Computed values

| formula | system | theory | remark | thermochemical threshold Eth(0 K) [eV] |
|---|---|---|---|---|
| the gas-phase dissociative ionization e⁻ + PhEt → C8H9⁺ (SMILES C[CH]c1ccccc1) + H + 2 e⁻ | parent molecule: ethylbenzene | B2GP-PLYP-D3(BJ)//ωB97X-D3(BJ) | this method's mean absolute error is over its lab check's limit | 10.33 |
| gas-phase ion-pair formation e⁻ + SnMe3(SiMe3) → SnMe3⁻ + SiMe3⁺ + e⁻ | - | B2GP-PLYP-D3(BJ)//ωB97X-D3(BJ) | not checked against measurements | 7.58 |
| gas-phase dissociative ionization e⁻ + GaH2(NEt2) → GaH(NEt2) + H⁺ + 2 e⁻ | - | CCSD(T)//ωB97X-D3(BJ) | not checked against measurements | 17.10 |
| the gas-phase ion-pair formation e⁻ + AsCl2(NEtMe) → AsCl(NEtMe)⁺ + Cl⁻ + e⁻ | - | ωB97M-V//ωB97X-D3(BJ) | not checked against measurements | 6.47 |
| gas-phase DEA reaction GeOI2 + e⁻ → GeOI + I⁻ | - | CCSD(T)//ωB97X-D3(BJ) | not checked against measurements | -0.88 |
| the gas-phase dissociative electron attachment e⁻ + CBrI3 → CBrI2⁻ + I | - | CCSD(T)//ωB97X-D3(BJ) | not checked against measurements | -0.86 |
| F⁺ fragment ion production via e⁻ + CHF2 → CHF + F⁺ + 2e⁻ in the gas phase | - | r2SCAN-D4//ωB97X-D3(BJ) | not checked against measurements | 22.64 |
| gas-phase electron-impact dissociative ionization e + MoOClI → MoOCl⁺ + I + 2e | - | PBE0-D3(BJ)//ωB97X-D3(BJ) | not checked against measurements | 11.43 |
| gas-phase ion-pair formation e⁻ + IrCp(CO)(SMe2) → IrCp(CO)⁻ + Me2S⁺ + e⁻ | - | r2SCAN-D4//ωB97X-D3(BJ) | not checked against measurements | 8.92 |
| gas-phase ion-pair formation e⁻ + SiMe2(NCO) → SiMe2⁺ + NCO⁻ + e⁻ | - | CCSD(T)//ωB97X-D3(BJ) | not checked against measurements | 8.32 |
| dissociative electron attachment to gas-phase InH(OH) yielding In(OH)⁻ + H | - | r2SCAN-D4//ωB97X-D3(BJ) | not checked against measurements | 0.81 |
| gas-phase DEA reaction NCl3 + e⁻ → NCl2 + Cl⁻ | - | CCSD(T)//ωB97X-D3(BJ) | not checked against measurements | -2.07 |
| gas-phase ion-pair formation e⁻ + Nb(NtBu)H3 → Nb(NtBu)H2⁺ (rearranged) + H⁻ + e⁻ | - | B2GP-PLYP-D3(BJ)//ωB97X-D3(BJ) | not checked against measurements; a ground state's spin is unsure | 9.71 |
| the gas-phase ion-pair formation e⁻ + NbCl5(PH3) → NbCl4(PH3)⁺ + Cl⁻ + e⁻ | - | PBE0-D3(BJ)//ωB97X-D3(BJ) | not checked against measurements | 6.79 |
| gas-phase dissociative ionization e⁻ + Si(O)Me → SiO⁺ + CH3 + 2 e⁻ | - | ωB97M-V//ωB97X-D3(BJ) | not checked against measurements | 12.36 |
| gas-phase dissociative ionization e⁻ + MoOCl(OiPr) → MoO(OiPr) + Cl⁺ + 2 e⁻ | - | B2GP-PLYP-D3(BJ)//ωB97X-D3(BJ) | not checked against measurements | 17.27 |
| gas-phase ion-pair formation e⁻ + MgH(NEtMe) → MgH⁻ + NEtMe⁺ (rearranged) + e⁻ | - | ωB97M-V//ωB97X-D3(BJ) | not checked against measurements | 7.37 |
| the gas-phase dissociative ionization e⁻ + TiCpH3 → TiCpH2 + H⁺ + 2 e⁻ | - | CCSD(T)//ωB97X-D3(BJ) | not checked against measurements; some of this molecule's thresholds have a large triples correction | 16.08 |
| dissociative electron attachment to gas-phase CrOCl2 yielding CrOCl⁻ + Cl | - | PBE0-D3(BJ)//ωB97X-D3(BJ) | not checked against measurements | 1.66 |
| Sb⁺ + CF3⁻ ion-pair channel in electron collisions with gas-phase Sb(CF3) | - | r2SCAN-D4//ωB97X-D3(BJ) | not checked against measurements; an atom's spin-orbit lowering may be too small | 9.32 |
| gas-phase ion-pair formation e⁻ + GaCl2(StBu) → GaCl2⁻ + StBu⁺ (rearranged) + e⁻ | - | r2SCAN-D4//ωB97X-D3(BJ) | not checked against measurements | 6.54 |
| the gas-phase dissociative ionization e⁻ + Zr(NHMe)(OMe)3 → Zr(NHMe)(OMe)2 + OCH3⁺ (rearranged) + 2 e⁻ | - | PBE0-D3(BJ)//ωB97X-D3(BJ) | not checked against measurements | 11.99 |
| gas-phase dissociative electron attachment e⁻ + SnMe3(NMe2) → SnMe3 + NMe2⁻ | - | ωB97M-V//ωB97X-D3(BJ) | not checked against measurements | 2.24 |
| the gas-phase dissociative ionization e⁻ + SiOFBr → SiFBr + O⁺ + 2 e⁻ | - | B2GP-PLYP-D3(BJ)//ωB97X-D3(BJ) | not checked against measurements | 19.05 |